Simulation summary

We ran PBEsol ΔSCF on r2SCAN geometries on Ca on Al's site in alpha-Al2O3 in R-3c (charge -1, atom: Al with 6 O at 1.90 to 1.93 Å, 2.9 Å from the defect) (remark: such values missed their lab check, which had only other elements) and found that its binding-energy shift of the Al 2p photoemission peak from its position in the defect-free material is -0.59 eV.